crystal	space group	system	method	volume [Å3/atom]
CsLiPdO$_2$	C2/m, No. 12	-	HSE	18.5
Al2 Cu2 S2 Se1 Te1	P1	-	r2SCAN+D3(BJ)-ATM	20.9
Mg$_3$HgS$_4$	P-43m, No. 215	uniaxial strain ∥ [001]: -0.75%	MS0	23.3
TaPtAl	F-43m, No. 216	-	PET-OMat-S (machine-learned potential)	18.6
KAuP2	Cm	-	AM05	26.3
gallium orthotantalate	Cmmm, No. 65	-	GGA-PBEsol	10.9
eta-Ti$_3$N$_2$	-	external pressure of 15 GPa	HSE12	10.3
Hf3NbC2N2	P4mm	-	WC	11.7
Rb2CdZrO4	I-4	-	GGA-PBEsol	19.7
In$_2$Al$_5$P$_4$As$_3$	R3m, No. 160	-	LDA	22.3
Zr$_2$P$_2$TeSe	Imm2, No. 44	-	MACE-MPA-0 (machine-learned potential)	20.8
RbKAuBi	P2$_1$/m, No. 11	-	GGA-PBEsol	36.1
Ca$_2$Ti$_2$SnSiO$_{10}$	C2, No. 5	-	rigid-ion Morse (force field)	12.7
ZrCuGe2	P4/nmm	-	vdW-DF3-opt1	16.2
Sr$_2$ZnAsSb	P2$_1$/m, No. 11	-	rev-vdW-DF2	31.4
B4 magnesium selenide	-	(10-10)-plane biaxial strain: -1.2%	SOGGA11	27.1